Simulation summary

Crystal  Symmetry  System  Functional  Result
cubic GaAuLi2  #216  (110) slab, 8.7 Å film  WC  work function 3.88 eV
RbSbF6  R-3  neutral F vacancy, 24-atom cell  DFT (PBEsol)  mean outward shift of the defect site's first shell of neighbours -0.074 Å
trigonal Al2LaGe2  #164  Sb replacing Ge, 1 in 12  DFT (PBEsol)  density of states within about 0.4 eV of the Fermi level 0.367 states/eV per atom
trigonal Al3Pt2  #164  (10-10) slab, 11.0 Å film  DFT (PBE)  mean distance to the nearest neighbour 2.499 Å; distance between the film's outermost nuclei 9.570 Å; shortest distance between two atoms 2.458 Å